Computed values

Within HSE06 on r2SCAN geometries, crystalline ZnTe (F-43m) containing 6.25 Al_Zn impurities per hundred Zn sites (1.1×10²¹ cm⁻³) (periodic impurity array (q = 0), undoped r2SCAN+rVV10 latt. params., w/o SOC) (remark: this method missed its lab check; the sampled k-points may miss some valleys) is found to have a Fermi level position above the VBM of 2.921 eV, an optical band gap widening of 0.722 eV, a conduction-electron optical mass m_opt of 0.278 m0 and a ħω_p of 2.35 eV. The removal of one surface atom as ZrF(g) on initially bare ZrN(100), after adsorbing 19.1 F per nm² (0.84 nm² cell) was studied in RPBE//r2SCAN+rVV10 (remark: not checked against measurements; a rebuilt layer, which a real surface needn't reach; an upper bound; the slab may be too thin), where its lowest-energy removal cost among the sites examined, any ligands taken off the surface equals 8.84 eV. Within LAK on r2SCAN geometries, a Zn atom (with a share of the trapped electrons; neighbours O at 2.03, 2.05 and 2.05 Å; nearest metal Zn at 2.54 Å; 1.27 Å from the defect) at an O vacancy (charge 0; the missing O was bonded to 4 Zn; nearest metals Zn at 1.3 Å, Zn at 1.7 Å, Zn at 1.8 Å, Zn at 2.9 Å and Zn at 3.5 Å) in a-GaZnO (Ga:Zn = 1:5) (remark: such values missed their lab check; a learned potential made the glass) is found to have a C_Q(⁶⁷Zn) of 16.4 MHz and an EFG tensor asymmetry of 0.53. B segregated to the coincidence interface between Ru(0001) and N-terminated wurtzite AlN(0001̄) (substituting at the most open Ru lattice site, areal density one solute per 0.76 nm², 4:3 cell matching, rotation angle 30°, AlN in-plane strains of 0.5% and 0.5%) was studied in DFT (r2SCAN) (remark: not checked against measurements; an idealized interface, with no sites tried inside the AlN), where its E_seg relative to an interstitial site in bulk Ru (negative if bound) equals -0.80 eV.